Computed values

A C atom (bonded to 3 H and Si; C-Si 1.86 Å; one of 2 alike) of intact adsorbed SiMe3(NMe2) on surface of dried amorphous SiO$_2$, with exposed Si atoms under strain and 1.4 free OH per square nanometre (coverage = 0.69/nm2) was studied in r²SCAN+rVV10 (remark: one small patch, and a learned potential made the glass; the surface is metastable, as it has a lower form), where its bond length C-H equals 1.09 Å and its height above the adsorbate-free surface's top heavy atom equals 1.9 Å.